Calculated properties

| formula | space group | case | functional | result |
|---|---|---|---|---|
| Cd2ZnSe3 | Imm2 | conduction-band electrons | HSE06 + SOC | S at carrier concentration 1e+18 cm⁻³ and T = 600 K -314 μV K⁻¹; S at carrier concentration 1e+19 cm⁻³ and T = 600 K -139 μV K⁻¹; S at carrier concentration 1e+20 cm⁻³ and T = 600 K -42 μV K⁻¹ |
| SrAu2SnS4 | I222 | hole carriers | HSE06 + SOC | S at carrier concentration 1e+18 cm⁻³ and T = 600 K 524 μV K⁻¹; S at carrier concentration 1e+19 cm⁻³ and T = 600 K 328 μV K⁻¹; S at carrier concentration 1e+20 cm⁻³ and T = 600 K 145 μV K⁻¹; S at carrier concentration 1e+21 cm⁻³ and T = 600 K 35 μV K⁻¹ |